DFT results

Al$_{3}$AsSb$_{2}$ (P3m1, no. 156) by LDA → compression modulus 61 GPa
TiHfMn$_{2}$O$_{6}$ (R3, no. 146) by PBEsol → conduction-band effective mass 2.12 m0
Pb2BiTaO6 (R-3) by PBEsol → formation energy -1.8 eV atom⁻¹
InSbSe$_{2}$Te, 2D form by HSE06 (remark: doubtful) → electron affinity (EA) 4.5 eV
SiGe (R-3m, no. 166), biaxially strained by +2% in the (0001) plane, cell otherwise fixed by HSE06 → calculated smallest direct gap 0.781 eV
ZrHfSr$_{2}$O$_{6}$ (I4/m, no. 87), -0.8% equibiaxial strain in (001) by LDA → E(ε) − E(0) 1.737 meV atom⁻¹, mean in-plane stress σ$_{∥}$ (positive = tensile) -2.667 GPa
ZnCdO$_{2}$ (R3m, no. 160), biaxially strained by +3% in the (10-10) plane, cell otherwise fixed by r2SCAN → E(ε) − E(0) 20.98 meV atom⁻¹, mean in-plane stress σ$_{∥}$ (positive = tensile) 7.589 GPa
SnSSe (C2/m, no. 12), +1% [010] uniaxial strain by PBE+D3(BJ) → atomic volume 24 Å³/atom